DFT results

compound & space group & case & functional & result \\
\hline
ordered In0.25Al0.75N & R3m & (11-20) slab, 4.8 Å film & PBEsol & surface energy σ 1.99 J m⁻² \\
ordered Ta0.5Nb0.5WS4 & P3m1 & - & HISS & electronic density of states near the Fermi level (within about 0.4 eV) 0.288 states/eV per atom \\
LaFe3Ge2 & P6_3/mmc & - & PBEsol+DMFT & largest screened d-shell local moment in the paramagnetic phase 2.372 μB; largest instantaneous d-electron local moment 2.639 μB \\
ordered Sr0.5Ca0.5Cu2Al3 & P6/mmm & - & PET-OMAD-S (machine-learned potential) & bulk elastic modulus 78 GPa \\